Calculations on tetragonal Zn3Mg2O5 (I-4m2, No. 119) with DFT-PBE yield a formation energy of -1.9 eV per atom.
With DFT-PBE, we obtain for the (11-20) face of hexagonal lithium cobaltate (LiCoO2) (P6_3mc, No. 186) (film 7.1 angstroms in thickness) a surface energy of 2.0 J/m².
In experiments on Cu (fcc, Fm-3m), the work function is 4.6 eV. Calculations on the (10-11) face of hcp copper (film 9.8 angstroms in thickness) with DFT-PBE yield a work function of 4.6 eV.
With DFT-PBEsol, we obtain for the point defect Cu_Si⁰ in tetragonal CuZrSiAs (P4/nmm, No. 129) (32-atom supercell, elemental reference states) a formation energy of 1.0 eV.
With revPBE, we obtain for a film, in (001) orientation, of lead(II) selenide (PbSe) (about 9 Å thick, with barium in place of the outermost lead) a calculated smallest direct gap of 1.358 eV.
With hybrid DFT (HSE06), we obtain for hexagonal Ga2InP3 (P6_3mc, No. 186) a calculated widest gap near the Fermi level of 1.757 eV and a calculated gap between filled and empty levels of 1.757 eV.
With DFT (r2SCAN), we obtain for cubic Mn3Ga (Fm-3m) (remark: not the ground state; doubtful: the cells may be in different spin or electronic states, so their differences needn't come from the stated change) a density of states within about 0.2 eV of the Fermi level of 0.608 states/eV per atom.
Calculations on orthorhombic Al5LiO8 (Pmna, No. 53) with RPBE (remark: doubtful: it includes the strain energy of another functional's geometry) yield a formation energy of -2.7 eV per atom.
Measurements on ZnCr2Se4 (Fd-3m) find an ordered moment of 3 μB (for Cr, 4.2 K). Calculations on ZnCr2Se4 (Fd-3m) with DFT-PBE yield a largest spin moment on one atom of 2.964 μB.
With PW91, we obtain for the (11-20) surface of WC-type CrC (P-6m2) (5.3 Å film) (remark: doubtful) a work function of 4.3 eV.
Calculations on rhombohedral Al2InScO6 (R3, No. 146) with DFT-PBEsol yield an electron effective mass of 0.39 electron masses.
Calculations on TiSnSe4 (P2/m) with PBE+D3(BJ) yield a volume of 23 Å³ per atom.
Calculations on hexagonal Nb2Ba4O9 (P6_3/m, No. 176) with DFT-PBEsol yield a lattice constant a of 6.065 Å and a lattice constant c of 16.55 Å.
Calculations on the point defect Cu_Cd in trigonal HgCdSeTe (P3m1, No. 156) (substituted fraction x = 1/9) with DFT-PBEsol yield a calculated gap between filled and empty levels of 0.000 eV.
With DFT-PBEsol, we obtain for a film, in (010) orientation, of platinum monosilicide (PtSi) (about 7 Å thick, with titanium in place of the outermost platinum) a density of states within about 0.2 eV of the Fermi level of 0.730 states/eV per atom and a largest spin moment on one atom of 0.000 μB.
With DFT (LDA), we obtain for the (100) surface of Ga3AsSb2 (I-4m2) (4.2 Å film) an ionization energy of 5.0 eV.
With DFT-PBEsol, we obtain for monoclinic Ga9In2AlN12 (Cm, No. 8) a hole mass (harmonic mean over directions) of 0.454 m_e and an energy of mixing from InGa3N4 and AlGa3N4 in the Cm structure of -5.891 meV/atom.
As measured, Co5Y (P6/mmm) has an ordered moment of 1.77 μB (CaCu5 type, for Co, 2c site, neutron diffraction). With DFT (r2SCAN), we obtain for CaCu5-type Co5Y a density of states within about 0.4 eV of the Fermi level of 1.047 states/eV per atom, a spin polarisation near the Fermi level of -73.83 % and a largest spin moment on one atom of 1.756 μB.
With DFT (LDA), we obtain for a sheet of Si3H an ionization energy of 4.7 eV.
With DFT (LDA), we obtain for the point defect Se_Cl in cubic cuprous chloride (CuCl) (Pa-3, No. 205) (substituted fraction x = 1/16) (remark: doubtful: the moment doesn't fit the electron count, so bands are partly filled on this k-mesh) a net spin moment of the cell of 0.861 μB and a largest spin moment on one atom of 0.141 μB.
With DFT-PBE, we obtain for monoclinic Nb4Ta2C3 (Cm, No. 8) a density of states within about 0.4 eV of the Fermi level of 0.421 states/eV per atom.
Calculations on the point defect O_i⁰ in tetragonal SnTiPb2O6 (I4mm, No. 107) (30-atom simulation cell) with DFT-PBE yield a calculated widest gap near the Fermi level of 0.363 eV and a calculated gap between filled and empty levels of 0.363 eV.
With DFT-PBEsol, we obtain for the point defect B_Si (site 3 of 4) in monoclinic GeSi2 (C2/m, No. 12) (substituted fraction x = 1/16) a lattice constant a of 20.04 Å, a lattice constant b of 3.842 Å, a lattice constant c of 6.663 Å, a mean distance from the doped site to its 4 nearest neighbours of 2.094 Å and a change in volume per atom of -3.825 %.
Calculations on the point defect Va_Cs⁰ in vacancy-ordered double perovskite cesium hexachlorohafnate (36-atom supercell, elemental reference states) with DFT-PBEsol yield a formation energy of 5.6 eV.